r²SCAN run on (110) Y3Au2Ge4 surface (space group C2/m), 8.0 Å thick film finished: work function φ = 3.58 eV
HSE06 run on (100) Au4InSnSb2 surface (space group I4/mmm), 11.3 Å thick film finished: work function φ = 4.52 eV
HSE06 run on VPt8, slab cut parallel to the (110) plane, approximately 12 Å thick, with Pd on the outermost Pt sites finished: work function φ = 4.80 eV
r²SCAN+SOC run on (001) V6W5Mo surface (space group Immm), 12.9 Å thick film finished: work function φ = 4.86 eV
r²SCAN run on (110) RuPtNi2Al4 surface (space group P4mm), 10.6 Å thick film finished: work function φ = 4.83 eV
GGA-PBEsol run on MoRu2Al, slab cut parallel to the (110) plane, approximately 8 Å thick, with Co on the outermost Ru sites finished: work function φ = 4.77 eV
r²SCAN run on LaPt2Ge (space group Cmcm), (001) surface, 12.5 Å film finished: work function φ = 3.48 eV
r²SCAN run on Ta5Rh4Pd (space group P4/mmm), (101) surface, 11.2 Å film finished: work function φ = 4.10 eV
r²SCAN run on (001) Mo2IrNiGe2 surface (space group P-4m2), 12.6 Å thick film finished: work function φ = 4.12 eV
r²SCAN run on (110) Co3Ni2Si5 surface (space group P4/mmm), 7.9 Å thick film finished: work function φ = 4.78 eV
r²SCAN run on (10-11) Pd3Sn4 surface (space group R-3m), 11.0 Å thick film finished: work function φ = 4.46 eV
r²SCAN run on (110) TiV2Mo surface (space group F-43m), 8.6 Å thick film finished: work function φ = 4.61 eV
LDA run on (10-10) AlTiSiN surface (space group P63mc), 9.8 Å thick film (remark: doubtful: a label or description may not fit the structure that was computed) finished: work function φ = 3.77 eV
GGA-PBEsol run on BaIn3Bi2 (space group C2/m), (110) surface, 15.9 Å film finished: work function φ = 3.44 eV
GGA-PBEsol run on Hf5NbRh4 (space group P4/mmm), (110) surface, 4.7 Å film finished: work function φ = 3.99 eV
HSE06 run on (010) Mg2LaPt surface (space group Cmcm), 15.5 Å thick film finished: work function φ = 2.63 eV
SCAN+rVV10 run on (110) TiNbV surface (space group P4/nmm), 8.9 Å thick film finished: work function φ = 4.69 eV
mBEEF run on Ta3Au (space group P4/mmm), (110) surface, 9.5 Å film finished: work function φ = 4.65 eV
r²SCAN+D3(BJ)+SOC run on (110) AgCu2Al surface (space group P4mm), 8.7 Å thick film finished: work function φ = 4.70 eV
GGA-PBEsol run on HfNb2B4 (space group Immm), (010) surface, 8.3 Å film finished: work function φ = 4.42 eV
HSE06 run on ZrTiAs, slab cut parallel to the (100) plane, approximately 8 Å thick, with Ta on the outermost Ti sites finished: work function φ = 3.87 eV
HSE06 run on (10-10) La3Pd6Zn2Al surface (space group P-3m1), 14.7 Å thick film finished: work function φ = 3.82 eV
r²SCAN run on (11-20) BaZrNb2O8 surface (space group P-3m1), 8.8 Å thick film finished: work function φ = 5.17 eV
GGA-PBEsol run on Au2Ag7Ga2 (space group C2/m), (010) surface, 8.0 Å film finished: work function φ = 4.50 eV
TM run on (11-20) VPdS2 surface (space group P-6m2), 9.2 Å thick film finished: work function φ = 4.63 eV
GGA-PBEsol run on WMoCr (space group P3m1), (11-20) surface, 6.5 Å film finished: work function φ = 4.89 eV
HSE06 run on (110) Ti5MnRh4 surface (space group P4/mmm), 8.4 Å thick film finished: work function φ = 4.46 eV
vdW-DF2 run on Y2Pd2In, slab cut parallel to the (100) plane, approximately 8 Å thick, with Pt on the outermost Pd sites finished: work function φ = 3.67 eV
rev-vdW-DF2 run on (110) CaY2Ru surface (space group P4/mmm), 7.2 Å thick film finished: work function φ = 3.26 eV
vdW-DF2 run on HfAgZn, slab cut parallel to the (100) plane, around 8 Å in thickness, indices relative to the ordered structure's axes, outermost Ag exchanged for Pd finished: work function φ = 4.43 eV
HSE06 run on (010) MgRh2Zn3 surface (space group P21/m), 8.1 Å thick film finished: work function φ = 4.23 eV
LDA run on Hf2Ir (space group I4/mmm), (001) surface, 15.6 Å film finished: work function φ = 4.39 eV